First-principles data

According to PET-OMAD-S (machine-learned potential), Sc2InTe (R3m, no. 160) has an E_f of -0.68 eV/atom.
At the DFT (LDA) level, AsSF (P21, no. 4) shows an E_f of -1.04 eV/atom.
According to DFT (r2SCAN), KBiNb2O6 (I-42m, no. 121) has an E_f of -2.34 eV/atom.
At the DFT-PBEsol level, ZrIrAs (P4/nmm, no. 129) shows an E_f of -0.50 eV/atom.
According to N12, VRh (Pmma, no. 51) has an E_f of -0.32 eV/atom.
According to hybrid DFT (HSE06), Cs3K3Sb2 (R-3m, no. 166) has an E_f of -0.28 eV/atom.
At the DFT (r2SCAN) level, Al4NbC5 (I4/m) shows an E_f of 0.20 eV/atom.
At the PET-OMat-S+D3(BJ) (machine-learned potential) level, ScAs3Se4Te2 (Cm, no. 8) shows an E_f of -0.43 eV/atom.
According to DFT-PBEsol, Ba2TiSnO6 (P4/mmm) has an E_f of -2.74 eV/atom.
At the TM level, BiSc5Se6Te3 (P3m1, no. 156) (remark: doubtful: it includes the strain energy of another functional's geometry) shows an E_f of -1.32 eV/atom.
At the rSCAN level, CePt (Cmcm, no. 63) (remark: doubtful: it includes the strain energy of another functional's geometry) shows an E_f of -1.11 eV/atom. As measured, it has a formation enthalpy of -207.6 kJ/mol (298 K, high temperature calorimetry).
According to DFT (r2SCAN), ZnPb4SeTe4 (Imm2, no. 44) has an E_f of -0.32 eV/atom.
According to DFT-PBEsol, VCoSi (R-3m, no. 166) has an E_f of -0.25 eV/atom.
At the rev-vdW-DF2 level, Mg2Pt9Pd (P4/mmm, no. 123) shows an E_f of -0.42 eV/atom.
At the DFT (r2SCAN) level, Au6InSn (P-6m2, no. 187) shows an E_f of -0.06 eV/atom.
According to hybrid DFT (HSE06), ScInGaTiO6 (R3, no. 146) has an E_f of -2.55 eV/atom.